Computed values

- Zn2HgS2Se (space group P3m1, #156): DFT (PBEsol) lowest zone-centre optic mode frequency (negative when imaginary) 15.55 cm^-1
- Y3CF5 (space group P-62m, #189), at 4 GPa: DFT (PBEsol) volume 13.4 Å³/atom
- ordered PbTe0.5Se2.5 (space group C2/c, #15): DFT (PBE) (remark: doubtful: the gap is so narrow that the bands may be inverted) directional harmonic mean hole mass ⟨1/m_h*⟩⁻¹ 0.390 m_0
- copper monoselenide (CuSe) (space group F-43m, #216): DFT-LDA N(E) within ~0.2 eV of E_F 0.795 states/eV per atom, avg. Fermi velocity v_F 5.367 10⁵ m/s
- ScNbSe4 (space group P-6m2): r2SCAN meta-GGA N(E) within ~0.2 eV of E_F 1.004 states/eV per atom
- La2BiAlO6 (space group C2/m, #12): PBEsol0 computed E_g (direct) 4.835 eV
- ordered Mg0.25Cd0.375Zn0.375O (space group P3m1, #156), +2.4% biaxial strain in the (11-20) plane: DFT (PBEsol) cell parameter a 3.393 Å, cell parameter along the c axis 22.57 Å, mass per unit volume 5.380 g/cc, mean nearest-neighbour distance 2.018 Å, shortest center-to-vertex distance in the Cd coordination polyhedron 2.162 Å, largest Cd–ligand distance in the first coordination shell 2.228 Å
- PdCoSi2 (space group Pmc21, #26): DFT (PBE) formation enthalpy -0.55 eV per atom